DFT results

PBEsol predicts that NaYO2 [P63/mmc] (remark: without LO-TO splitting) has a top optical phonon of 519 cm-1.

HSE06 gives Zn3HfLi2 [P4/mmm] (remark: without LO-TO splitting) a top optical phonon of 356 cm-1.